Simulation summary

AM05 predicts that orthorhombic Hf2 Ni1 Pd1 Ti2 in Pmn2$_{1}$, No. 31 (remark: doubtful: it includes the strain energy of another functional's geometry) has a formation energy of -0.34 eV per atom.

GGA-PBEsol gives Sr2AuN in R-3m a formation energy of -0.62 eV per atom.

r2SCAN+D3(BJ) predicts that hexagonal In1 La1 Rh1 in P-62m, No. 189 has a formation energy of -0.82 eV per atom.

r²SCAN gives monoclinic ordered Y$_{3}$Ag$_{2}$Al$_{0.5}$Ga$_{0.5}$ in C2/m, No. 12 a formation energy of -0.43 eV per atom.

DFT-LDA predicts that monoclinic Ca2 Cu2 Si1 in C2/c, No. 15 (remark: doubtful: it includes the strain energy of another functional's geometry) has a formation energy of -0.31 eV per atom.

HSE gives tetragonal Mg1 Sn1 Zr2 in I4/mmm, No. 139 (remark: doubtful: it includes the strain energy of another functional's geometry) a formation energy of -0.37 eV per atom.

r2SCAN+SOC gives cubic Br6 Cs2 Ge1 in Fm-3m, No. 225 (remark: doubtful: it includes the strain energy of another functional's geometry) a formation energy of -1.42 eV per atom.

MS0 gives monoclinic Mo2 Se3 Te3 W1 in Cm, No. 8 (remark: doubtful: it includes the strain energy of another functional's geometry) a formation energy of -0.38 eV per atom.